Computed values

At the PBEsol level, LiHfIrGe (F-43m) shows an effective mass of electrons of 0.39 mₑ.